Computed values

Formula & Case & Theory & Remark & Result \\
\hline
free-standing (100) slab of tetragonal (P42/nmc) HfO2 with 8 cation layers & Miller indices referred to a 3.6 × 3.6 × 5.2 Å cell, 3 HCl adsorbed per 37 Å² surface cell on each side & one-shot HSE06 on r2SCAN+rVV10 orbitals and geometries & this method missed its lab check; some molecules are loosely bound and turn easily; sensitive to the arrangement of H; the k-mesh can miss a band edge & average bulk-referenced IP of the two surfaces 9.14 eV \\
isolated slab with 6 metal-atom layers built from bulk ferroelectric Pca21 ZrO2 in the (010) orientation & uncapped slab with 1×2 periodicity, polar axis ∥ c & HSE06 on r2SCAN+rVV10 geometries & not checked against measurements; the k-mesh can miss a band edge & IP (surface with the higher vacuum level) 8.84 eV; surface ionization potential on the side where the vacuum level lies lower 8.09 eV; electron affinity E_ea of the termination with the higher vacuum energy 3.67 eV; electron affinity of the surface with the lower vacuum level 2.92 eV; computed electronic band gap (counting any surface states) 5.2 eV \\